DFT results

[LDA] GaAlB2As4 [Amm2]: lowest optical phonon at the zone centre (negative if imaginary) = 73.55 cm⁻¹
[r2SCAN] AuAlS2 [R-3m]: hole mass (harmonic mean over directions) = 0.624 m_e
[PBEsol] LiAgB2S4 [I-4]: bulk modulus = 89 GPa
[HSE06] BaCo2Ge2 [I4/mmm] (remark: without LO-TO splitting): top optical phonon = 313 cm-1
[r2SCAN] AlGa3N3P [Cm] (remark: doubtful: the gap is so narrow that the bands may be crossed or inverted): calculated smallest direct gap = 0.054 eV
[PBEsol] LuAuO2 [R-3m]: elastic constant C33 = 324.1 GPa, elastic constant C44 = 10.34 GPa, Poisson's ratio (Hill average) = 0.390
[HSE12] SnSi7 [Pmm2], at a pressure of 1 GPa: calculated smallest direct gap = 1.130 eV
[AM05] TaNi5 [Cmmm], -2.25% biaxial strain in the (001) plane, other dimensions held: density of states within about 0.2 eV of the Fermi level = 0.755 states/eV per atom
[vdW-DF-C09] Ca2La2Ru [P4/mmm] (remark: without LO-TO splitting): top optical phonon = 214 cm-1
[HISS] Pt6AuMn [Fm-3m] (remark: not the ground state): net moment = 0.9 μB/atom
[DD-RSH-CAM] Pb5ZnS3Se3 [R3]: calculated band gap = 1.4 eV
[PET-OMat-S (machine-learned potential)] Ga3Al2AsP4 [Imm2]: volume = 21 Å³/atom